{"compound": "amorphous HfO2 with 6.7 OH per nm²", "system": "reaction O-H* + HfCpCl3 → O-HfCl3* + CpH (HfCpCl3 = trichloro(cyclopentadienyl)hafnium) at a full inhibitor layer of acetylacetone (enol) (bound by Hacac + OH* → C5H7O2* + H2O; 3.3 per nm²), 1.19 nm² cell, gas at 10 Pa", "method": "transition-state theory on r2SCAN+rVV10", "remark": "not checked against measurements; a surface atom is drawn up, over an unknown barrier; an unconfirmed saddle; one patch of a glass that a learned potential made; with estimated vibrations", "log10 of the first-order pre-exponential factor for reaction of the adsorbed species in s⁻¹ at 250 °C": 12.0, "log10[k(250 °C)/s⁻¹] for the adsorbed precursor state reacting": -8.5}
{"compound": "methylated amorphous SiO2 with 2.8 × 10¹⁴ Si-CH3/cm² and 1.4 × 10¹⁴ OH/cm² (SiOCH model)", "system": "reaction CCTBA → Co2(CO)5(C6H10)* + CO (CCTBA = dicobalt hexacarbonyl tert-butylacetylene) at a full inhibitor layer of (dimethylamino)trimethylsilane (bound by SiMe3(NMe2) + H* → SiC3H9* + C2H7N; 0.7 per nm²), 1.45 nm² supercell", "method": "r2SCAN+rVV10", "remark": "not checked against measurements; one patch of a glass that a learned potential made; the slab may have a lower form", "TS energy relative to separated reactants [eV]": 1.54, "activation barrier from the adsorbed state [eV]": 2.36, "change in transition-state energy on inhibition, inhibited minus uninhibited, most favourable site on each surface [eV]": 0.70, "reaction energy to the adsorbed products, relative to the separated reactants [eV]": 1.21, "E(separated products) − E(separated reactants) [eV]": 1.44}
{"compound": "(2×1)-O/W(110) with 1/2 ML of O at 3-fold sites", "system": "Mo(CO)6 adsorbed, 1.13 nm² supercell", "method": "transition-state theory on r2SCAN+rVV10", "remark": "not checked against measurements; a bond of the adsorbed molecule is much longer than in the gas", "Arrhenius desorption activation energy of the intact molecule at 250 °C [eV]": 1.06, "log10 of the pre-exponential for desorption of the adsorbed molecule without reaction, in s⁻¹, at 250 °C": 18.9, "log10(k_des/s⁻¹) for molecular desorption at 150 °C": 6.2, "log10(k_des/s⁻¹) for molecular desorption at 250 °C": 8.7, "log10(k_des/s⁻¹) for molecular desorption at 350 °C": 10.3, "log10(k_des/s⁻¹) for molecular desorption at 450 °C": 11.4}
{"compound": "bare (100) face of TiN", "system": "reaction Mo(PhEt)2 → Mo(PhEt)* + PhEt* (Mo(PhEt)2 = bis(ethylbenzene)molybdenum) at a full inhibitor layer of butanal (bound by butanal → C4H7O* + ½ H2; 5.6 per nm²), less one molecule per cell,, 1.78 nm² supercell", "method": "r2SCAN+rVV10", "remark": "not checked against measurements; from a constrained structure, not a true saddle", "TS energy relative to separated reactants [eV]": 7.54, "change in transition-state energy on inhibition, inhibited minus uninhibited, most favourable site on each surface [eV]": 7.56}
{"compound": "amorphous WO3 slab with a surface OH density of 4.1 per nm², modeling the native oxide on tungsten", "system": "reaction Mo(cht)(CO)3 → Mo(cht)(CO)2* + CO (Mo(cht)(CO)3 = tricarbonyl(cycloheptatriene)molybdenum), 1.46 nm² periodic slab, gas held at 10 Pa", "method": "transition-state theory on r2SCAN+rVV10", "remark": "this method missed its lab check on sticking probabilities; a structure isn't fully relaxed; one patch of a glass that a learned potential made; the path was followed in a higher electronic state", "base-10 logarithm of the per-site net rate in s⁻¹ at 150 °C, assuming no competing reactions": -10.7, "base-10 logarithm of the per-site net rate in s⁻¹ at 250 °C, assuming no competing reactions": -8.8, "base-10 logarithm of the per-site net rate in s⁻¹ at 350 °C, assuming no competing reactions": -7.5, "base-10 logarithm of the per-site net rate in s⁻¹ at 450 °C, assuming no competing reactions": -6.5}
{"compound": "pristine Ru(0001)", "system": "reaction Hf(NMe2)4 → C8H23HfN4* + H* (by C-H scission; Hf(NMe2)4 = tetrakis(dimethylamido)hafnium) at a full inhibitor layer of 1,3-diisopropylimidazol-2-ylidene (bound by IiPr → C9H15N2* + ½ H2; 1.9 per nm²), less one molecule per cell,, 1.57 nm² supercell", "method": "rev-vdW-DF2//r2SCAN+rVV10", "remark": "not checked against measurements", "reaction energy to the adsorbed products, relative to the separated reactants [eV]": -1.55}
{"compound": "pristine Mo(110)", "system": "reaction Ta(NtBu)(NMe2)3 → Ta(NtBu)(NMe2)2* + NMe2* (Ta(NtBu)(NMe2)3 = (tert-butylimido)tris(dimethylamido)tantalum) at a full inhibitor layer of (dimethylamino)trimethylsilane (bound by SiMe3(NMe2) → SiC5H14N* + ½ H2; 2.0 per nm²), less one molecule per cell,, 1.54 nm² supercell", "method": "r2SCAN+rVV10", "remark": "not checked against measurements", "TS energy relative to separated reactants [eV]": -1.81, "activation barrier from the adsorbed state [eV]": 0.82, "change in transition-state energy on inhibition, inhibited minus uninhibited, most favourable site on each surface [eV]": 2.08, "reaction energy to the adsorbed products, relative to the separated reactants [eV]": -2.38}
{"compound": "Si(100)-(2×1), with one H on each dimer atom, carrying the product of Si-H* + MoCp2H2 → Si-MoH2(C5H5)* + CpH", "system": "H2 adsorbed, 1.18 nm² supercell", "method": "transition-state theory on rev-vdW-DF2//r2SCAN+rVV10", "remark": "not checked against measurements; the precursor's own reaction is doubtful", "log10(k_des/s⁻¹) for molecular desorption at 150 °C": 11.6, "log10(k_des/s⁻¹) for molecular desorption at 250 °C": 11.6, "log10(k_des/s⁻¹) for molecular desorption at 350 °C": 11.5, "log10(k_des/s⁻¹) for molecular desorption at 450 °C": 11.4}